rev-vdW-DF2 predicts that substrate-free 1L 2H-MoTe$_{2}$ containing an intralayer Ti interstitial has a stable charge state at midgap Fermi level of 0.00 e.

hybrid DFT (HSE06) gives Mo on W's site beside an adatom of H in free-standing monolayer 2H-WS2 a stable charge state at midgap Fermi level of 0.00 e, a maximum stable defect charge q$_{max}$ of 1 e and a lowest accessible stable charge state q of -1 e.

rev-vdW-DF2 predicts that substitutional V at the W site in freestanding monolayer 2H-WSe$_{2}$ under 2% biaxial tensile strain has a stable charge state at midgap Fermi level of -1 e.

r²SCAN+rVV10 predicts that free-standing h-BN monolayer with an Sn adatom has a stable charge state at midgap Fermi level of 0.00 e.